Simulation summary

compound, symmetry, case, functional, remark, result
"OH-covered monoclinic HfO2(-111) (2.3 terminal OH nm⁻², 2.3 bridging OH nm⁻²)", -, "band of the O-H stretch of hydrogen-bonded OH bonded to two Hf (the higher in wavenumber of 2 such; one mode per cell) at the reacting site after the step O-H* + MoO2Cl2 → O-MoO2Cl* + HCl, 1.3 nm² supercell", rev-vdW-DF2, not checked against measurements; the product may have lower forms, infrared intensity per cell for polarization perpendicular to the surface 26 km/mol
"clean Ru(0001) vs. a-Si3N4, σ(NH2) = 4.3 nm⁻², σ(NH) = 4.3 nm⁻²", -, "initial uptake of bis(ethylcyclopentadienyl)ruthenium after the inhibitor iodoethane (100 Pa; a layer with a one-molecule gap in each cell wherever it stays), at 10 Pa precursor", transition-state theory on optB88-vdW//r2SCAN+rVV10 (no better than guessing on published processes), "r2SCAN+rVV10 missed its lab check on sticking probabilities; first steps on ideal surfaces, not a film's selectivity; one patch of a glass that a learned potential made; the slab has a lower form; this approach missed its lab check on selectivity; uptake on Ru(0001) may be too high; uptake on Si3N4 is rough", log10 uptake rate on Ru(0001) minus log10 uptake rate on Si3N4 at 150 °C 20.4; log10 uptake rate on Ru(0001) minus log10 uptake rate on Si3N4 at 250 °C 17.5; log10 uptake rate on Ru(0001) minus log10 uptake rate on Si3N4 at 350 °C 15.5
sinoite (disilicon dinitride oxide), -, "Ti(Si), charge -1, spin 1/2, about C1 symmetry, nucleus: N with 2 Si at 1.67 Å and 1 Ti at 1.97 Å, 1.97 Å from the atom with the most spin", HSE06, -, net p-electron spin within the atom's projector augmented-wave sphere -0.004 electrons
CH2CO* dissociation to CH2C* + O* at the (211) surface of iridium, -, -, harmonic transition-state theory on r2SCAN+rVV10//rev-vdW-DF2, the same calculation in rev-vdW-DF2 missed its lab check on barriers, "log₁₀ of the forward rate constant kf (s⁻¹) at 200 °C 7.3; log₁₀ of the forward rate constant kf (s⁻¹) at 300 °C 8.0; log₁₀ of the forward rate constant kf (s⁻¹) at 400 °C 8.5; 300 °C reverse rate constant per site at unit coverages, log10(k/s⁻¹) 3.3; log₁₀ of the surface reaction probability per collision from the gas phase at 300 °C 0.0"
bare Cu(111), -, "etch step CHF3(g) → CHF2 (on 1 Cu) + F (on 3 Cu) (CHF3 breaking its C-F bond), 0.88 nm² cell", transition-state theory on r2SCAN+rVV10, not checked against measurements, "log10 of the rate in s⁻¹ at which a free site reacts over the barrier with the gas at 1 Torr, 25 °C -20.9; log10 of the rate in s⁻¹ at which a free site reacts over the barrier with the gas at 1 Torr, 250 °C -10.3; log10 of the rate in s⁻¹ at which a free site reacts over the barrier with the gas at 1 Torr, 600 °C -4.3; log10 k_ads→TS (s⁻¹) at 25 °C, adsorbed state as reactant -14.2; log10 k_ads→TS (s⁻¹) at 250 °C, adsorbed state as reactant -2.4"
"thermal-mode ALD of Al3Ta, step 1 TaCl5, step 2 AlH(CH3)2, on the Al-terminated Al3Ta(110) growth surface", -, "doses: 10 Pa for 2 s then 100 Pa for 10 s, with 5 s purges", a mean-field microkinetic model on rev-vdW-DF2 (worse than guessing on published processes), "this model missed its lab check; saturation is unsure, as dense layers rebuild the surface; by-products leave only because the model's crowding weakens their binding; the cycles deposit an excess of the co-reactant's metal, off the film's composition; the amount may depend on the film's assumed reach; the co-reactant alone keeps depositing its own metal", net number of Al atoms deposited per unit area per cycle at 300 °C 410 atoms/nm²; net number of Ta atoms deposited per unit area per cycle at 300 °C 9.6 atoms/nm²; net number of Al atoms deposited per unit area per cycle at 400 °C 21000 atoms/nm²; net number of Ta atoms deposited per unit area per cycle at 400 °C 15 atoms/nm²
CH3C(CH)NH2 adsorbed on Si-terminated CoSi2(111), -, -, rev-vdW-DF2, -, "shortest interfacial C–Si bond, adsorbate C to surface Si 1.86 Å; shortest interfacial C–Co bond, adsorbate C to surface Co 2.17 Å; longest C–C bond in the adsorbed species 1.50 Å; C-N bond length of the adsorbed species 1.33 Å"
SnO2 (P42/mnm) with Cl on 1.56% of the O sites (8.6×10²⁰ cm⁻³), -, "periodic array of neutral dopants, at the undoped r2SCAN lattice, site symmetry mm2, no spin-orbit coupling", LAK on r2SCAN geometries, "the same calculation in HSE06 missed its lab check; another form is close in energy, and other methods may prefer it", "electron optical mass parallel to c for the rigid-band host at equal carrier concentration 0.335 m0; m_opt,⊥c (undoped host, RBA, matched electron concentration) 0.409 m0"
wurtzite GaN, P63mc, "K on Ga's site, net spin 1 μB at charge -1 and 0 μB at charge -2", r²SCAN, "from an extrapolated curve; such barriers missed their lab check, and real ones can be far lower", "hole capture barrier Eb (classical, CCD, initial charge state q = -2) 0.87 eV"
a free-standing (100) film of 6 cation layers cut from rutile (P42/mnm) TiO2, -, "2×2 cell, with 1 NH3 taken up on each face per 54 Å² cell", LDA on r2SCAN+rVV10 geometries, not checked against measurements, "surface energy σ (mean of both faces, relative to the crystal and free NH3 at 0 K) 0.58 J m-2; binding energy per adsorbed NH3 relative to the pristine film (negative for favorable binding) -1.655 eV"
Al-terminated θ-CuAl2(110) / CsCl-type RhAl(110) junction, -, "stacking from bottom to top, 5:8 coincidence cell, strain ≤ 0.4%, close-packed rows rotated by 22° from one crystal to the next", RPBE, the same calculation in r2SCAN missed its lab check; an idealized interface, work of adhesion (WoA) at the bottom CuAl2/top RhAl interface 1.86 J m-2
gaseous InH2(NMe3), -, name: dihydrido(trimethylamine)indium, binary-encounter-Bethe (BEB) theory on Hartree-Fock orbitals with an ωB97M-V threshold, not checked against measurements, total ionisation cross section σ_ion for 8 eV electrons 0.506 Å²; total ionisation cross section σ_ion for 10 eV electrons 1.07 Å²; total ionisation cross section σ_ion for 12 eV electrons 1.89 Å²; total ionisation cross section σ_ion for 15 eV electrons 3.25 Å²; total ionisation cross section σ_ion for 20 eV electrons 6.26 Å²; total ionisation cross section σ_ion for 30 eV electrons 10.7 Å²
near-interface W_Ga with added F in a-SiO2/a-InGaZnO4 (model 2), -, "in the amorphous InGaZnO4, 6.8 Å away from interface 1", r²SCAN, one site in one model; includes a wider rearrangement of the stack; not checked against measurements, "Eb(F) at EF = EV of a-InGaZnO4 (vs. free F atom, Eb > 0 means bound) 2.65 eV; binding energy of F relative to a free F atom (positive if bound), Fermi level at midgap of amorphous InGaZnO4 3.41 eV; Eb(F) at EF = EC of a-InGaZnO4 (vs. free F atom, Eb > 0 means bound) 4.16 eV"
"p(2×1)-O/Mo(110) (0.5 ML, threefold hollow)", -, "Co atom (bonded to 7 C) of intact adsorbed CoCp(CO)2, adsorbate coverage of 0.89 per nm²", r2SCAN+rVV10, -, length of the shortest cobalt–carbon bond 1.78 Å; longest Co–C bond length 2.09 Å; height h above the top non-H atom of the adsorbate-free slab 1.5 Å
a-Si:H with 10 at.% H (H12Si108 model), -, "one H2 molecule, bottleneck in one amorphous cell, ringed by 8 Si atoms, centred 1.19 Å from the closest atom of the unperturbed matrix, shortest contact d(H–H) = 1.62 Å", transition-state theory on r2SCAN+rVV10, "not checked against measurements; a learned potential made the glass; for the intact gas, which may also react with the glass; uncertain by an order of magnitude or more; a real film may be far more permeable", "log10 permeability coefficient (mol m⁻¹ s⁻¹ Pa⁻¹) for that cell at 25 °C, dilute gas -39.8; log10 permeability coefficient (mol m⁻¹ s⁻¹ Pa⁻¹) for that cell at 200 °C, dilute gas -30.0; log10 permeability coefficient (mol m⁻¹ s⁻¹ Pa⁻¹) for that cell at 400 °C, dilute gas -25.0"
gaseous 2-C5F8, -, name: octafluoro-2-pentyne, r2SCAN-D4//ωB97X-D3(BJ), this method's mean absolute error is over its lab check's limit, vertical IP 11.85 eV; adiabatic electron affinity Eea 1.26 eV
neutral Be atom interacting with a neutral Sr atom in vacuum, -, most stable electronic state found within the spin-unrestricted approach, scalar-relativistic CCSD(T), unlike r2SCAN's, N↑ − N↓ at 0.3 Å separation 2
La2 Ni2 Zn1, Immm, r2SCAN-optimized geometry with lattice parameters a < b < c, HSE06 + Boltzmann transport with a constant mean free path, the same calculation in r2SCAN missed its lab check, apparent carrier concentration from the magnitude of the mean Hall coefficient at 295 K 3.32 ×10²² cm⁻³; Hall mobility μH at 295 K per nanometer of mean free path 1.05 cm2/V·s
"germanium-doped Hf0.5Zr0.5O2, monoclinic P21/c polymorph, 6.25% cation-site doping", -, "coherent with the (001) plane of the polar phase at -1% biaxial strain, in its own most stable orientation, one SQS supercell (Hf15Zr15Ge2O64)", r²SCAN, not checked against measurements, total energy relative to the ferroelectric orthorhombic (Pca2_1) film -33.9 meV per formula unit
clean (0001) facet of Ru, -, "(1-ethyl-1,4-cyclohexadiene)(ethylbenzene)ruthenium adsorbed on a full inhibitor layer of pyridine (bound by pyridine → pyridine*; 2.5 per nm²), less one molecule per cell,, in-plane cell area 1.57 nm², pressure of the gas 10 Pa", transition-state theory on r2SCAN+rVV10, not checked against measurements; with estimated vibrations, "common logarithm of the fraction of sites occupied by the intact molecule at equilibrium at 250 °C, disregarding reactions 0.0"
gaseous Sn(NEtMe)2⁻, -, "doublet, anion of: bis(ethylmethylamido)tin", ωB97X-D3(BJ), -, energy of zero-point vibrations 5.939 eV
N on O's site in amorphous In-Ga-Zn oxide (In:Ga:Zn = 4:2:3), -, "at an O site originally bonded to Ga at 1.85 Å, In at 2.09 Å, In at 2.14 Å", HISS, "a learned potential made the glass; not checked against measurements, and a related check on crystals missed; a single hole may be bound too weakly; one site in one model", E_CBM - E(0/+) 1.78 eV; E(0/+) - E_VBM 1.37 eV
W(100) without adsorbates, -, "one impact of a neutral 8 eV He atom, normal incidence, impact parameters 1.08 Å to top-layer W and 1.44 Å to W at depth 1.5 Å, slab at 0 K, depth measured from the topmost host atom, positive inward", r2SCAN molecular dynamics, "one trajectory, not a mean", projectile dNN (t = 23.5 fs) 1.73 Å; projectile dNN (t = 34.1 fs) 1.51 Å; projectile dNN (t = 38.4 fs) 1.82 Å; projectile dNN (t = 42 fs) 2.31 Å; projectile dNN (t = 49 fs) 3.46 Å
neutral B atom interacting with a neutral Te atom in vacuum, -, "lowest-lying state found, central collision (b = 0), energy in the centre-of-mass frame", scalar-relativistic CCSD(T), not checked against measurements, classical turning point at 1 eV 1.517 Å; classical turning point at 3 eV 1.459 Å; classical turning point at 10 eV 1.326 Å; classical turning point at 30 eV 1.128 Å; classical turning point at 100 eV 0.852 Å; classical turning point at 300 eV 0.622 Å